Calculated properties

Compound, Space group, Functional, Remark, CBM effective mass [m₀]
ordered K₀.₇₅Na₀.₂₅Cl, Cmmm, r²SCAN, -, 0.44
Cs₂ORb₄Te₂, C2/m, r²SCAN, -, 0.32
Br₃CsF₆Rb₂, C2/m, PBEsol+D3, -, 1.16
GeHfO₈Sn₂, Cmm2, GGA-PBEsol, -, 0.27
CaZnAsF, P4/nmm, rev-vdW-DF2, -, 0.23
As₃PRh₄Zr₄, P-43m, r²SCAN, -, 0.40
O₄ScV, Cmcm, LDA, -, 1.04
RbMgSb, P4/nmm, LDA, -, 0.25
ordered K₁.₅Na₀.₅Te, P-4m2, GGA-PBEsol, -, 0.27
ScCu2YO4, P-3m1, v2-sregTM, -, 0.92
RbSbSr, P4/nmm, GGA-PBEsol, -, 0.21
ordered AlP₀.₇₅As₀.₂₅, Amm2, optPBE-vdW, -, 0.32
Ba₂CaO₈Ta₂, R-3m, WC, -, 0.43
Ag₂GaInO₄, P-3m1, GGA-PBEsol, -, 0.30
InGaSe2, P21/m, r²SCAN, -, 0.37
HgPb2I3Cl, Cm, r²SCAN, -, 0.43
Al₅As₃Bi₃In, P3m1, HISS, -, 0.08
Cl₅Fr₂NbSe, I4mm, r²SCAN, -, 2.44
ZnHgSe2, Cm, r²SCAN, -, 0.04
ordered Sn₀.₁Ge₀.₁Si₀.₈, Cm, SCAN, -, 0.25
Ba₄Br₃I₂P, Cm, r²SCAN, -, 0.56
O₂SrZn, R-3m, HLE17, -, 0.62
SrPbSe2, R-3m, r²SCAN, -, 0.24
BaO₈SrW₂, I-4, TM, doubtful, 1.90